| Crystal | Case | Theory | Remark | Polarisation jump ΔP across the wall, oxygen not leaving its cation tetrahedron [μC/cm2] |
|---|---|---|---|---|
| the 180° domain wall on (010) in polar orthorhombic (Pca21) ZrO2 | with the tetragonal pattern reversed and the polar layers shifted by half a cell, strained across the polar axis by -1.5% along a and 0% along b | PBEsol | not checked against measurements | 113.1 |